In6PAs5 in C222, no. 21 / SOGGA11 (remark: without LO-TO splitting) / top optical phonon: 296 cm-1
RuNi5Cu2 in P-6m2, no. 187, 2.5 GPa / r2SCAN meta-GGA / lattice constant a: 2.516 Å / lattice constant c: 16.43 Å / density: 9.614 g/cm³ / mean distance to the nearest neighbour: 2.467 Å / shortest distance from Ni to its first shell of neighbours: 2.433 Å / longest distance from Ni to its first shell of neighbours: 2.516 Å
C4H6N4O3S2 in P-1, no. 2, -1.5% biaxial strain in (100), no Poisson relaxation / HSE06+D3(BJ) / calculated band gap: 4.38 eV
Cu2CdSnTe4 in I-42m, no. 121, +1.5% uniaxial deformation along [100] / r2SCAN0 / calculated smallest direct gap: 1.389 eV
CrCo in Pnma, no. 62, 20 GPa / PBEsol+DMFT / largest lasting moment of a d shell in the paramagnet: 0.325 μB / largest instantaneous moment of a d shell: 2.001 μB / mass enhancement of the quasiparticles: 1.366
Pd4In3 in R-3 / DFT (PBEsol) / density of states within about 0.4 eV of the Fermi level: 0.368 states/eV per atom
P2SSe2 in C2/m, at 0.5 GPa / r2SCAN+rVV10 / calculated smallest direct gap: 0.595 eV
TiNiAl6 in C2/m, no. 12 / DFT-LDA / density of states within about 0.2 eV of the Fermi level: 0.418 states/eV per atom
Au2CuIn in I4/mmm / HISS / calculated band gap: 0.00 eV
BaCa2GaO4F in I4/mcm, no. 140, -3% isotropic strain within the (001) plane / r2SCAN meta-GGA / volume: 13.1 Å³/atom
Mg2HgSSe2 in Cmc2_1, no. 36 / SevenNet-l3i5 (machine-learned potential) / shear modulus (Hill average): 15.94 GPa / Young's modulus (Hill average): 42.88 GPa / Poisson's ratio (Hill average): 0.345 / longitudinal speed of sound in a polycrystal: 3.859 km/s / transverse speed of sound in a polycrystal: 1.879 km/s / elastic Debye temperature: 209.7 K
CoPd7 in Fm-3m, no. 225 / PET-OMat-S (machine-learned potential) / longitudinal speed of sound in a polycrystal: 4.492 km/s / transverse speed of sound in a polycrystal: 2.157 km/s / elastic Debye temperature: 293.6 K